First-principles data

hexagonal close-packed Ru, Hf_Ru by DFT-PBEsol (remark: this method missed its lab check) -> P_min, lowest principal value of the elastic dipole tensor P_ij (P > 0 for expansion) 11.7 eV, intermediate eigenvalue of the elastic dipole tensor (positive for lattice expansion) 11.7 eV, highest principal component of the elastic dipole tensor, P_max (positive for expansion of the host) 16.0 eV
α-quartz SiO2 [P3221], As on Si's site next to interstitial H, in its lowest form at each charge by DD-r²SCAN (remark: not checked against measurements) -> minimum principal component of the elastic dipole tensor for q = 0 (positive = expansive) 1.0 eV, intermediate eigenvalue of the elastic dipole tensor in charge state 0 (positive for lattice expansion) 5.5 eV, highest principal component of the elastic dipole tensor, P_max (charge state 0, positive for expansion of the host) 10.7 eV
cubic diamond (C), N_C–C_i center, in its lowest form at each charge by DFT-r2SCAN -> lowest eigenvalue of the elastic dipole tensor in charge state +1, with the Fermi level at the VBM (positive for lattice expansion) 8.4 eV, median eigenvalue of P_ij for q = +1 and E_F = E_v (positive = lattice expansion) 19.8 eV, largest eigenvalue of the defect force-dipole tensor at charge +1, with the Fermi level at the valence band edge (positive when the defect expands the lattice) 56.5 eV
monoclinic HfO2 [P21/c], F on O's site next to N on O's site, in its lowest form at each charge by DFT-HSE06 (remark: not checked against measurements) -> minimum principal component of the elastic dipole tensor for q = 0 (positive = expansive) 0.0 eV, intermediate eigenvalue of the elastic dipole tensor in charge state 0 (positive for lattice expansion) 1.9 eV, highest principal component of the elastic dipole tensor, P_max (charge state 0, positive for expansion of the host) 5.1 eV